When a single gas-phase pair of neutral P and Fe atoms (lowest electronic state found, relative to the separated-atom limit) is calculated with scalar-relativistic ωB97M-V (remark: not checked against measurements), the interaction energy ΔE_int at 0.5 Å is 784.0 eV, the interaction energy ΔE_int at 0.6 Å is 454.7 eV, the interaction energy ΔE_int at 0.7 Å is 272.0 eV, the interaction energy ΔE_int at 0.8 Å is 158.4 eV, the interaction energy ΔE_int at 0.9 Å is 92.88 eV and the interaction energy ΔE_int at 1 Å is 56.09 eV.

We ran HSE06 + Boltzmann transport with a constant mean free path on LaNiIn (P-62m) (r2SCAN structure) (remark: the same calculation in r2SCAN missed its lab check; so anisotropic that a polycrystal's value can lie far from the mean) and found that its apparent carrier concentration from the magnitude of the mean Hall coefficient at 295 K is 1.52 ×10²² cm⁻³ and its Hall-effect mobility at 295 K per nm of carrier mean free path is 2.45 cm²/(V s).

We ran DD-PBE0 on HSE06 geometries on an oxygen self-interstitial in alpha-Al2O3 (R-3c, no. 167) (charge -1, spin 1/2, about C2 symmetry, nucleus: Al with 6 O at 1.84 to 2.06 Å, 1.84 Å from the atom with the most spin, mean of 2 alike) (remark: this charge is never the stable one; the isotropic part lacks core polarization) and found that its ²⁷Al isotropic hyperfine coupling constant is -13.3 MHz and its ²⁷Al dipolar hyperfine coupling b (A_∥ = a_iso + 2b) is 0.74 MHz.

We ran ωB97M-V//ωB97X-D3(BJ) on the gas-phase dissociative ionization e⁻ + AlH(NEtMe) → Al(NEtMe)⁺ + H + 2 e⁻ (remark: not checked against measurements) and found that its minimum energy thermochemically required for the reaction at 0 K is 9.23 eV.

When an O atom (bonded to 1 In, 1 Ga and 1 Zn; 3.59 Å from the defect) at interstitial H (charge -1; as H on metal; nearest metals In at 1.9 Å, In at 2.1 Å, In at 2.8 Å, In at 2.8 Å and Zn at 2.9 Å) in low-density amorphous structure of InGaZnO4 at 4.75 grams per cubic centimetre is calculated with LAK on r2SCAN geometries (remark: such values missed their lab check; a learned potential made the glass; the structure isn't a minimum in HSE06; usually not the lowest form at this charge), the ¹⁷O quadrupolar coupling constant C_Q is 3.74 MHz.

We ran ωB97M-V/SMD//B3LYP-D4 on the aqueous etch step in which water breaks the Si-O bond of the Ti-silicate cluster Si(OH)3-OTi(OH)3 with the aid of H3PO4 (3 extra explicit H2O, [etchant] = 1 M, associative pathway) (remark: this method missed its lab check; includes the metal's uptake of water; the metal may hold too few waters; forms with a further bridge, which can be much lower, were left out) and found that its electronic energy of the reactant complex relative to the isolated reactants is -63.9 kJ mol⁻¹, its electronic energy of the first saddle point (Si–O bond formation) measured from the separated reactants is -24.4 kJ mol⁻¹, its relative electronic energy of the first intermediate (adduct, separated reactants = 0) is -27.3 kJ mol⁻¹, its ΔE(TS2, H transfer) relative to separated reactants is 3.4 kJ mol⁻¹, its electronic energy of the second intermediate (adduct) relative to the isolated reactants is -9.3 kJ mol⁻¹ and its electronic energy of the third transition state (Si–O bond breaking with hydrogen transfer) with respect to the isolated reactants is 9.7 kJ mol⁻¹.

We ran r2SCAN+rVV10 on NF3 on the bare cobalt (0001) surface (molecularly adsorbed at 1.19 per nm²) (remark: at best metastable, as a reacted form is lower in r2SCAN+rVV10) and found that its surface preparation energy (distortion to the adsorption geometry) is 0.12 eV, its E(adsorbate in adsorbed geometry) − E(relaxed free adsorbate) is 0.02 eV, its interaction energy of the deformed adsorbate and surface is -0.55 eV, its non-local dispersion part of the adsorption energy is -0.24 eV, its adsorption ΔZPE is 0.00 eV and its top harmonic vibrational wavenumber of the adsorbate is 778 cm^-1.

We ran r2SCAN ΔSCF on r2SCAN+rVV10 geometries on a surface O atom (bonded to 3 Hf, and to Hf of the adsorbate; 1.1 Å below the adsorbate-free surface's top heavy atom) beside the adsorbed product of the step O-HfI3* + H2O → O-HfI2(OH)* + HI (earlier: HfI4 binds at O-H and loses I as HI) on hydroxylated monoclinic HfO2(-111) surface (2.3 terminal OH/nm², 2.3 bridging OH/nm²) (adsorption density 0.76 nm⁻²) (remark: its lab check passed, but had no case like this; the product may have lower forms) and found that its O 1s core-level binding energy (CLBE, from the surface's pre-adsorption vacuum level, aligned to one measured peak) is 535.49 eV, its XPS chemical shift of O 1s from the substrate component is 0.29 eV, its ΔBE_initial(O 1s) vs. substrate peak is 0.29 eV and its ΔBE_final(O 1s) vs. substrate peak is 0.00 eV.